Computed values

Compound, System, Functional, Remark, Result
reaction Al(CH3)2Cl* → Al(CH3)2* + Cl* on Al-terminated θ-CuAl2(001) precovered with 2.2 dmap per nm², "1.83 nm² cell, dmap: 1-dimethylamino-2-propoxide", harmonic transition-state theory on RPBE//rev-vdW-DF2, "the surface itself rearranges; getting through the layer probably has a higher barrier; may be too fast, as any rise to the separated fragments isn't counted", "log10 of the rate constant of the forward reaction in s⁻¹ at 200 °C 1.4; log10 of the rate constant of the forward reaction in s⁻¹ at 300 °C 3.3; log10 of the rate constant of the forward reaction in s⁻¹ at 400 °C 4.6; log10 of the reactive sticking probability at 300 °C, assuming no blocking by the layer -12.0"
the reaction MoOCl4* → MoCl4* + O* on Mo(110) precovered with 14.3 Al per nm², 1.12 nm² cell, harmonic transition-state theory on optB88-vdW//rev-vdW-DF2, "the same calculation in rev-vdW-DF2 missed its lab check on clean surfaces' barriers; it may split as it lands; the saddle has no imaginary mode on a rigid slab; may be too fast, as any rise to the separated fragments isn't counted", log10 of the rate constant of the forward reaction in s⁻¹ at 200 °C 8.3; log10 of the rate constant of the forward reaction in s⁻¹ at 300 °C 9.0; log10 of the rate constant of the forward reaction in s⁻¹ at 400 °C 9.5
the reaction Ni(CH2CHCH2)(Cp)* → Ni(cyclo[CCHCHCHCH])(CH2CHCH2)* + H* on Al/Ni-terminated NiAl(110) precovered with 10.7 H per nm², 0.94 nm² cell, harmonic transition-state theory on r2SCAN+rVV10//rev-vdW-DF2, "the same calculation in rev-vdW-DF2 missed its lab check on clean surfaces' barriers; may be too fast, as any rise to the separated fragments isn't counted", "log10 of the rate constant of the forward reaction in s⁻¹ at 200 °C 1.4; log10 of the rate constant of the forward reaction in s⁻¹ at 300 °C 3.3; log10 of the rate constant of the forward reaction in s⁻¹ at 400 °C 4.6; log10 of the reactive sticking probability at 300 °C, assuming no blocking by the layer -8.5"
the reaction cyclo[CH(SiI)CHCHCHCH]* → cyclo[CH(Si)CHCHCHCH]* + I* on Si-terminated ZrSi2(021) (axes c < a < b), -, harmonic transition-state theory on RPBE//rev-vdW-DF2, -, "log10 of the rate constant of the forward reaction in s⁻¹ at 200 °C 13.0; log10 of the rate constant of the forward reaction in s⁻¹ at 300 °C 13.1; log10 of the rate constant of the forward reaction in s⁻¹ at 400 °C 13.1; log10 of the reverse rate coefficient in s⁻¹ per surface site at 300 °C, for unit coverages of the reacting species 2.1"
reaction Rh(MeCp)* + O* → Rh* + cyclo[C(CH3)(O)CHCHCHCH]* on Rh(100), -, harmonic transition-state theory on r2SCAN+rVV10//rev-vdW-DF2, "the same calculation in rev-vdW-DF2 missed its lab check on barriers; a ligand is bound by another atom than usual; an adsorbate's ring lies on the surface, and has nearly left its metal; the saddle is only one stage's, and another may be higher; DFT didn't follow the whole path", "log10(kf/s⁻¹) at 200 °C, per site at unit coverages -9.7; log10(kf/s⁻¹) at 300 °C, per site at unit coverages -5.8; log10(kf/s⁻¹) at 400 °C, per site at unit coverages -3.1"
reaction IrCl3* + H* → IrCl2* + HCl* on Si-terminated IrSi(011) (axes b < a < c) precovered with 12.7 H per nm², in-plane cell area 1.57 nm², harmonic transition-state theory on rev-vdW-DF2, "this method missed its lab check on clean surfaces' barriers; it may split as it lands; the layer rearranges into a higher form than its reference, and a lower one may exist; a lower path may have been missed; may be too fast, as any rise to the separated fragments isn't counted", "log10(kf/s⁻¹) at 200 °C, per site at unit coverages 3.4; log10(kf/s⁻¹) at 300 °C, per site at unit coverages 5.3; log10(kf/s⁻¹) at 400 °C, per site at unit coverages 6.6"
elementary step Ru(cyclo[CCHCHCHCH])(ads) → Ru(ads) + cyclo[CCHCHCHCH](ads) on the Ru(0001) surface, -, harmonic transition-state theory on optB88-vdW//rev-vdW-DF2, "the same calculation in rev-vdW-DF2 missed its lab check on barriers; an adsorbate's ring lies on the surface, and has nearly left its metal", log10 of the rate constant of the forward reaction in s⁻¹ at 200 °C 5.2; log10 of the rate constant of the forward reaction in s⁻¹ at 300 °C 6.6; log10 of the rate constant of the forward reaction in s⁻¹ at 400 °C 7.6
the reaction CH3CH2CH* → CH3CH2C* + H* on Ir(100), -, harmonic transition-state theory on r2SCAN+rVV10//rev-vdW-DF2, the same calculation in rev-vdW-DF2 missed its lab check on barriers, "log10 of the rate constant of the forward reaction in s⁻¹ at 200 °C 13.0; log10 of the rate constant of the forward reaction in s⁻¹ at 300 °C 13.1; log10 of the rate constant of the forward reaction in s⁻¹ at 400 °C 13.1; log10 of the reverse rate coefficient in s⁻¹ per surface site at 300 °C, for unit coverages of the reacting species 3.5"